| Compound | Symmetry | Method | Enthalpy of formation [eV/atom] |
|---|---|---|---|
| strontium zinc tin phosphide Sr16Zn7SnP16 | P1 | HSEsol | -1.02 |
| Ba7Cr(O2)8 | Cm | PBE0 | -1.76 |
| TiNbC2 | C2/m | r2SCAN | -0.84 |
| BiGeTe3 | P-31m | r2SCAN+rVV10 | -0.19 |
| Na2LaIO6 | R-3 | HSE06 | -1.65 |
| lithium calcium arsenide LiCaAs | Pnma | HSE06+D3 | -1.29 |
| Zn2As2O7 | C2/c | r2SCAN | -1.48 |
| Y3Pd2Si3 | Cmcm | r2SCAN | -1.01 |